Simulation summary

Crystal & Space group & System & Method & Result \\
\hline
NiRhTa4 & I422 & - & PBEsol & lowest optical phonon at the zone centre (negative if imaginary) 91.11 cm⁻¹ \\
BaErO8P2 & P-3m1 & - & PBEsol & volume 15.6 Å³ per atom \\
Ba2O6PbZr & P4/mmm & - & SCAN & volume 15.2 Å³ per atom \\
Ta7V & Pmmm & -0.8% biaxial strain in the (100) plane & PET-OMat-S (machine-learned potential) & energy relative to the unstrained cell 1.233 meV/atom; mean in-plane stress, positive in tension -1.443 GPa \\